Computed values

[r2SCAN] amorphous In-Ga-Zn oxide (In:Ga:Zn = 1:1:2), Zn atom (bonded to 4 O; 2.60 Å from the defect) at an O vacancy (charge +2; the missing O was bonded to 4 Zn; nearest metals Zn at 2.2 Å, Zn at 2.5 Å, Zn at 2.6 Å, Ga at 3.3 Å and Ga at 3.6 Å) (remark: not checked against measurements; a learned potential made the glass; without the cell's charged background, about 0.2 eV higher per unit of positive charge; with the core hole its sign may differ): initial-state Zn 1s core-level shift (CLS) from the mean Zn binding energy in the defect-free film = 0.14 eV, initial-state Zn 1s core-level shift (CLS) from the same atom's binding energy in the pristine structure = 0.06 eV
[rev-vdW-DF2] the reaction Ru(EtCp)2(g) + AlH3(N(CH3)3)(g) → RuAl(s) + 3/2 CH3CCH(g) + 23/4 C2H4(g) + HCN(g) (remark: this method missed its lab check, putting depositions too far uphill): electronic energy change of the reaction, ΔE = 6.02 eV, reaction free energy at 200 °C with each gas at 1 bar = 0.50 eV, reaction free energy at 300 °C with each gas at 1 bar = -0.57 eV, reaction free energy at 400 °C with each gas at 1 bar = -1.63 eV
[r2SCAN] non-crystalline In-Zn oxide of metal composition In:Zn = 5:1, O atom (bonded to 3 In and 1 Zn; 3.46 Å from the defect) at interstitial H (charge -1; as a hydroxyl; nearest metals Zn at 2.2 Å, In at 2.3 Å, In at 2.6 Å, In at 2.8 Å and In at 3.4 Å) (remark: not checked against measurements; a learned potential made the glass; it may ionize in a larger cell; metals trap two of the electrons, and in HSE06 such forms are almost never as stable as charge +1; without the cell's charged background, about 0.2 eV higher per unit of positive charge; with the core hole its sign may differ): initial-state O 1s core-level shift (CLS) from the mean O binding energy in the defect-free film = -0.07 eV, initial-state O 1s core-level shift (CLS) from the same atom's binding energy in the pristine structure = 0.08 eV
[PBEsol on HSE06 geometries] diamond (C), complex of substitutional B and substitutional Mg, charge +1, spin 1, about C3v symmetry, nucleus: C with 4 C at 1.53 to 1.54 Å, 2.35 Å from the atom with the most spin, mean of 6 alike: A_iso(¹³C) = 9.64 MHz, dipolar part of the ¹³C hyperfine interaction, (A∥ − A_iso)/2 = 2.42 MHz, atomic spin population (Voronoi partitioning) = 0.035 electrons
[PBEsol] bare Ru(0001), band of the symmetric C-H stretch of CH2 bonded to C and three Ru (one mode per cell) at the reacting site after the step ZnEt2 → ZnEt* + Et*, 1.0 nm² cell (remark: the product may have lower forms): mean internuclear distance r of the bonds taking part in the stretch = 1.186 Å
[r2SCAN] cubic ordered AlSb0.125As0.875 in F-43m, Ti in an interstitial position, chemically ordered alloy (remark: the spin is unsure; a lower state may be missing): unpaired electron number in the q = +2 state = 2, unpaired electron number in the q = +1 state = 3, local magnetic moment on the Ti atom in charge state +2, within its PAW sphere = 1.45 Bohr magnetons, local magnetic moment on the Ti atom in charge state +1, within its PAW sphere = 1.85 Bohr magnetons
[PBEsol] tetragonal IrO2 in P42/mnm, rutile-type structure, shear on (010) along [001], other stresses relaxed: τ_true at shear strain γ = 21% = 24.0 GPa, τ_true at shear strain γ = 24.5% = 27.6 GPa, τ_true at shear strain γ = 28% = 30.5 GPa, τ_true at shear strain γ = 31.5% = 33.0 GPa, τ_true at shear strain γ = 35% = 34.7 GPa, τ_true at shear strain γ = 38.5% = 36.1 GPa
[ωB97X-D3(BJ)] Hf(CH3O)(OH)3 + H2O → Hf(OH)4 + CH3OH TS (protolysis, gas phase), on the singlet surface: length of the breaking Hf–O bond = 2.17 Å, Mayer bond order (MBO) of the Hf–O bond being broken = 0.54, length of the breaking H–O bond = 1.26 Å, Mayer bond order (MBO) of the H–O bond being broken = 0.44, length of the developing hafnium–oxygen bond = 2.20 Å, MBO of the forming Hf–O bond = 0.57
[harmonic transition-state theory on optB88-vdW//rev-vdW-DF2] the reaction Rh(cod)(Cp)* → Rh(cyclo[CCHCHCHCH])(cod)* + H* on Rh(211) precovered with 11.2 H per nm², 1.78 nm² cell, cod: 1,5-cyclooctadiene (remark: the same calculation in rev-vdW-DF2 missed its lab check on clean surfaces' barriers; may be too fast, as any rise to the separated fragments isn't counted): log10 of the reactive sticking coefficient at 300 °C, neglecting site blocking by the layer = 0.0
[LAK on r2SCAN geometries] a-InGaZnO (In:Ga:Zn = 2:1:1), In atom (bonded to 5 O at 2.12 to 2.20 Å), defect-free, melt-quenched sample 8 (remark: such values missed their lab check, which had only other elements; a learned potential made the glass): ¹¹⁵In nuclear quadrupole coupling constant (C_Q) = -81 MHz
[TASK on r2SCAN geometries] β-Ga2O3 (C2/m) with Nb on 1.67% of the Ga sites (6.3×10²⁰ cm⁻³), periodic array of neutral dopants, site beside 6 O, at the undoped r2SCAN lattice, site symmetry m, no spin-orbit coupling (remark: not checked against measurements; dopant states pin the Fermi level, so the carrier count is an estimate): mean energy of the lowest Nb d majority-channel level in the conduction band above the VB edge = 4.61 eV, lower edge of the lowest majority-spin Nb d band in the conduction band relative to the VBM = 4.59 eV, lowest majority-spin Nb d CB resonance, upper edge above E_v = 4.62 eV, electron occupancy of the lowest spin-up (majority) Nb d level in the conduction band = 46 %, Nb weight of the lowest majority-spin Nb d level in the conduction band = 76 %
[PBEsol ΔSCF on r2SCAN+rVV10 geometries] F-terminated amorphous HfO2 (6.7 F nm⁻²), Cl atom (bonded to 2 Hf of the surface) of reacted Si2Cl6 (split into Cl5FSi2 (with F from the slab, on Hf) and Cl (on Hf)), θ = 0.84 nm⁻² (remark: not checked against measurements; one small patch, and a learned potential made the glass; the surface is metastable, as it has a lower form; other products may be lower): Cl 2p3/2 core-electron binding energy shift (ΔCEBE) relative to Cl bound to Si in an isolated Si2Cl6 molecule = -1.86 eV
[DD-PBE0 on HSE06 geometries] wurtzite GaN in P63mc, Mo in an interstitial position, Q = +3, S = 3/2, point group ~Cs: spin population summed over all Ga atoms = 0.20 electrons, spin population summed over all Mo atoms = 2.08 electrons, spin population summed over all N atoms = 0.72 electrons
[RPBE on rescaled r2SCAN geometries] hexagonal TaN in P-6m2, isolated 1.3 nm thick (0001) slab, 9 atomic layers thick, Ta-terminated top and bottom, top side covered with 6.7 ordered N adatoms per nm², current in the [1-100] direction at 300 K (remark: not checked against measurements; a slightly lower magnetic state may exist; for the clean film: functionals differ widely on its moments): fraction of the adsorbate-free film's ballistic conductance along the same lattice direction = 0.810
[r2SCAN on HSE06 geometries] cubic MgO in Fm-3m, complex of a Ga-for-Mg substitution and a missing Mg atom, charge +1, spin 1, about C2v symmetry, nucleus: O with 6 Mg at 2.08 to 2.15 Å, 2.93 Å from the atom with the most spin, mean of 4 alike: quadrupolar coupling constant χ of oxygen-17 = -0.77 MHz, atomic spin population (Voronoi partitioning) = 0.038 electrons
[r2SCAN ΔSCF] amorphous Ga-Zn oxide (Ga:Zn = 5:1), O atom (of a hydroxyl; neighbours Ga at 2.02 Å (which has 5 O), Ga at 2.04 Å (5 O); H at 0.967 Å; 0.97 Å from the defect) at interstitial H (charge -1; as a hydroxyl; nearest metals Ga at 2.4 Å, Ga at 2.5 Å, Ga at 2.9 Å, Ga at 3.0 Å and Ga at 3.2 Å) (remark: a learned potential made the glass; metals trap two of the electrons; includes a lasting rearrangement of the glass; without the cell's charged background, about 0.2 eV higher per unit of positive charge): O 1s XPS binding energy shift vs. the mean over O atoms in the defect-free film = 0.41 eV
[PBEsol] hydroxylated (001)-oriented monoclinic ZrO2 surface with 7.5 × 10¹⁴ bridging OH/cm², band of the bend of OH bonded to two Zr (the 2nd highest in wavenumber of 4 such; one mode per cell) at the reacting site after the step O-H* + MoO2Cl2 → O-MoO2Cl* + HCl, supercell cross-section 1.1 nm² (remark: not checked against measurements; the product may have lower forms): integrated IR absorption intensity per cell, polarised along the surface normal = 0.5 km/mol
[G0W0@ωB97X-D3(BJ)//ωB97X-D3(BJ)] gaseous AuCl(PH3), name: chloro(phosphine)gold (remark: not checked against measurements): IE of occupied level 7, numbered from the top with degenerate levels merged = 15.7 eV, IE of occupied level 8, numbered from the top with degenerate levels merged = 22.9 eV, IE of occupied level 9, numbered from the top with degenerate levels merged = 23.3 eV
[r2SCAN+rVV10] Hf0.5Zr0.5O2:(La,H) in the polar Pca2₁ phase, 6.25% cation-site La and 3.12% anion-site H, cell and ions relaxed to zero stress, single Hf15Zr15La2O62H2 SQS cell: ECN of La = 7.0, mean bond length at La sites = 2.371 Å, ECN of Hf = 6.8, mean bond length at Hf sites = 2.132 Å, ECN of Zr = 6.7, mean bond length at Zr sites = 2.143 Å
[HISS] an O vacancy with added N near the interface of amorphous HfO2 on amorphous InGaZn4O7, 1.0 Å into the amorphous HfO2 from interface 1 (remark: one site in one model; includes a wider rearrangement of the stack; the same calculation in HSE06 missed its lab check): (+5/+2) charge transition level above the VBM of amorphous InGaZn4O7 = 2.17 eV
[r2SCAN] a-InGaZnO (In:Ga:Zn = 1:2:1), O atom (of a hydroxyl; neighbours In at 2.16 Å (which has 5 O), In at 2.24 Å (5 O), In at 2.65 Å (5 O); H at 0.974 Å; 0.97 Å from the defect) at an O vacancy holding two H (charge +2; as one H on metal and a hydroxyl; the missing O was bonded to 2 In, 1 Ga and 1 Zn; nearest metals Zn at 2.0 Å, In at 2.2 Å, In at 2.3 Å, Ga at 2.5 Å and In at 3.4 Å) (remark: not checked against measurements; a learned potential made the glass; without the cell's charged background, about 0.2 eV higher per unit of positive charge; with the core hole its sign may differ): initial-state O 1s core-level shift (CLS) from the mean O binding energy in the defect-free film = 1.45 eV, initial-state O 1s core-level shift (CLS) from the same atom's binding energy in the pristine structure = 2.02 eV
[DD-r2SCAN] ordered Hf0.5Zr0.5O2 in Pc, oxygen–zirconium divacancy, at an O site coordinated by 2 Hf and 2 Zr (mean distance 2.19 Å), magnetic moment 0 μB in charge state +2 and 1 μB in charge state +1, metastable configuration in charge state +1 (remark: a lower electronic state was found; one vibration describes it poorly; the carrier changes its orbital on the way; such barriers missed their lab check, and real ones can be far lower): electron capture barrier from Marcus theory (initial charge state +2) = 0.12 eV
[r2SCAN on r2SCAN+rVV10 geometries] TiSi2(001) (Strukturbericht C54, clean surface), C atom (in CH3O; bonded to 3 H and O) of reacted SiMe3(OMe) (split into C3H9Si (on Si and Ti) and CH3O (on Ti)), θ = 0.64 nm⁻² (remark: the thin slab distorts; the surface is metastable, as it has a lower form; other products may be lower): Q_Bader of C (ground state) = 0.54 e, atoms-in-molecules (AIM) charge on C with the core vacancy present and its charge counted = -0.54 e, ΔN_Bader of the adsorbate (core-hole state minus ground state, overestimates charge transfer) = 0.46
[optB86b-vdW on r2SCAN geometries] hexagonal Ta5N6 in P63/mcm, Rh-for-Ta substitution, most favorable crystallographically distinct site (remark: not checked against measurements): Rh impurity formation energy, referenced to bulk Rh and bulk Ta = 3.48 eV